Calculated properties

Task: estimate the hybrid DFT (HSE06) result for Mg3Pt6CoNi2 (space group C2/m).
Answer: density of states within about 0.4 eV of the Fermi level 0.258 states/eV per atom, spin polarisation near the Fermi level -16.49 %, largest spin moment on one atom 2.605 μB and energy of mixing from MgPt2Ni and MgPt2Co in the Cmmm structure -5.478 meV/atom